Computed values

1. gas-phase reaction SbBr3 + NH3 → SbBr2(NH2) + HBr: ωB97M-V (remark: not checked against measurements; the saddle lies below the separated products; the barrier from the reactants' complex may be much higher) activation enthalpy at 298 K (one step, from separated reactants) 54.6 kJ/mol, Gibbs energy of activation at 298 K and 1 bar (one step, from separated reactants) 96 kJ/mol, Gibbs energy of activation at 500 K and 1 bar (one step, from separated reactants) 125 kJ/mol, Gibbs energy of activation at 700 K and 1 bar (one step, from separated reactants) 153 kJ/mol, activation entropy at 298 K and 1 bar (one step, from separated reactants) -138 J/(mol K)
2. gas-phase silylation Si(CH3)3(N(CH3)2) + SiH4 → CH3Si(CH3)2SiH3 + HN(CH3)2: PBE0-D3(BJ)//ωB97X-D3(BJ) (remark: not checked against measurements) activation enthalpy at 298 K (from separated reactants, singlet path) 168.2 kJ/mol
3. gas-phase reaction Pt(CH3)2(cod) → Pt(cyclo[CH2CH2CHCHCH2CHCHCH])(CH3) + CH4, cod: 1,5-cyclooctadiene: PBE0-D3(BJ) (remark: the same calculation in ωB97M-V missed its lab check on main-group barriers; a bond opens before this saddle, over an unknown barrier) activation enthalpy at 298 K (one step) 219.7 kJ/mol, activation entropy at 298 K and 1 bar (one step) 17 J/(mol K)
4. gas-phase reaction BH2Br → BBr + H2: r2SCAN+rVV10//PBE0-D3(BJ) (remark: the same calculation in ωB97M-V missed its lab check on main-group barriers) activation enthalpy at 298 K (one step) 360.6 kJ/mol